Simulation summary

We ran ωB97M-V/SMD//B3LYP-D4 on the oxidation of the germanium model compound GeF3–GeH3 at its Ge–Ge bond with AcOOH in water (with 3 extra water molecules treated explicitly, 1 mol L⁻¹ etchant, oxidation via a multistep mechanism) (remark: this method missed its lab check; in ωB97M-V/SMD it lies below a neighboring minimum, so is no barrier from that side) and found that its Gibbs free energy of the second transition state (H transfer) relative to the separated reactants at 25 °C is 11.0 kJ/mol.
We ran PBE0-D3(BJ)/SMD//B3LYP-D4 on Si–Sn bond cleavage in Si(OH)3-SnH3 (a cluster model of SiGeSn) by F⁻ in aqueous solution (3 additional explicit water molecules, 1 M etchant, associative mechanism) (remark: this method missed its lab check; in ωB97M-V/SMD it lies below a neighboring minimum, so is no barrier from that side) and found that its ΔG‡(TS2) with respect to the separated reactants for Si–Sn bond scission at 25 °C is 18.1 kJ/mol.